{"compound": "Si vacancy near the interface of nitrided SiO2 on the polar faces of 4H-SiC", "system": "1.3 Å into the 4H-SiC from interface 2, the C face, (000-1), of 4H-SiC against nitrided SiO2, at a site bonded to 2 C + 2 N", "method": "TASK", "remark": "one site in one model; includes a wider rearrangement of the stack; the same calculation in HSE06 missed its lab check", "ε(0/-1) − E_VBM, 4H-SiC [eV]": 1.89, "ε(-1/-2) − E_VBM, 4H-SiC [eV]": 2.74, "ε(-2/-3) − E_VBM, 4H-SiC [eV]": 2.84}